According to r²SCAN molecular dynamics, the recoil ejection of Ge from the surface of Si<sub>0.5</sub>Ge<sub>0.5</sub>(100)-p(2×2) (clean, buckled dimers) (kick along the outward normal to the Ge atom, which has 3 Ge-Si bonds to the surface and lies 0.05 Å below the highest atom, 1.22 nm² cell at 0 K, one trajectory after a recoil of 8.459 eV) has a rise of the Ge (at 10.69 fs) of 0.50 Å, a rise of the Ge (at 23.09 fs) of 1.04 Å, a rise of the Ge (at 37.33 fs) of 1.57 Å, a rise of the Ge (at 51.22 fs) of 2.01 Å, a rise of the Ge (at 70.45 fs) of 2.53 Å and a rise of the Ge (at 92.23 fs) of 3.04 Å. At the HSE06 level, Co in an interstitial position next to Zn on a lattice site in c-elemental silicon (net spin 0 μB at charge +1 and 1 μB at charge 0) (remark: may be a broken-symmetry spin state; the spin is unsure; the carrier changes its orbital on the way; such barriers missed their lab check, and real ones can be far lower) shows a Marcus capture barrier (electron capture at charge +1) of 2.13 eV, a classical capture barrier from the configuration-coordinate curves (hole capture at charge 0) of 0.00 eV and a Marcus capture barrier (hole capture at charge 0) of 0.00 eV. According to RPBE//rev-vdW-DF2, SiI adsorbed on the Co/Si-terminated CoSi<sub>2</sub>(110) surface (remark: the same calculation in rev-vdW-DF2 missed its lab check) has a formation energy (against SiH4(g), HI(g) and H2(g)) of -1.40 eV. According to GGA-PBEsol, wz-AlN:Zn,Hf with 8.33% Zn and 8.33% Hf as percentages of all cation sites ((0001) film at -3% biaxial strain, one quasi-random Al40Zn4Hf4N48 cell, uniform polarization reversal through the layered hexagonal structure) (remark: the same calculation in r2SCAN+rVV10 missed its lab check; real films switch at far lower fields) has an intrinsic coercive field from the path's steepest slope (forward) of 44.2 MV/cm and an intrinsic coercive field from the path's steepest slope (backward) of 43.5 MV/cm. According to vdW-DF2, octafluorocyclobutane adsorbed on bare TiN(111), ending in Ti (coverage 1.08 per nm², reacted: split into 6 × F (on Ti) and C4F2 (on Ti), 6 C-F and 1 C-C bonds opened) (remark: the same calculation in r2SCAN+rVV10 missed its lab check; other products may be lower) has a reactive adsorption energy from the gas (negative if exothermic) of -23.52 eV. At the RPBE//r²SCAN+rVV10 level, the reaction O-SiMe2(NMe2)* + H2O → O-SiMe2(OH)* + HNMe2 (co-reactant's ligand exchange; following O-H* + SiMe2(NMe2)2 → O-SiMe2(NMe2)* + HNMe2; the grafted Si is bonded to one O of the surface) on amorphous SiO<sub>2</sub> with 4.1×10¹⁴ OH/cm² (1.45 nm² cell) (remark: r2SCAN+rVV10 missed its lab check on barriers; a higher saddle may lie on the way; one patch of a glass that a learned potential made; the saddle covers only a later part of the step; the saddle covers only part of the step) shows a reverse barrier (largest rise from a minimum to a saddle) of 1.11 eV. According to r²SCAN, a C self-interstitial next to a substitutional vanadium impurity at the Si site in 4H-carborundum (4H polytype, charge +3, Cs symmetry, local vibrational mode: the 2nd highest of 4) (remark: may lie within the host's longitudinal optical band) has a share of the mode's kinetic energy (on a C 1.41 Å from the defect's C, the higher in share of 2 such) of 0.52, a share of the mode's kinetic energy (on a C 1.41 Å from the defect's C, the lower in share of 2 such) of 0.27 and a share of the mode's kinetic energy (on the defect's C) of 0.10. At the harmonic transition-state theory on r²SCAN+rVV10//rev-vdW-DF2 level, the reaction Al(CH3)2Cl* → Al(CH3)Cl* + CH3* on Al-terminated RuAl(100) precovered with 2.5 acac per nm² (1.61 nm² cell, acac: acetylacetonate) (remark: the same calculation in rev-vdW-DF2 missed its lab check on clean surfaces' barriers; the saddle has no imaginary mode on a rigid slab; may be too fast, as any rise to the separated fragments isn't counted) shows a log10 of the forward rate constant in s⁻¹ (200 °C) of -0.1, a log10 of the forward rate constant in s⁻¹ (300 °C) of 2.0 and a log10 of the forward rate constant in s⁻¹ (400 °C) of 3.4.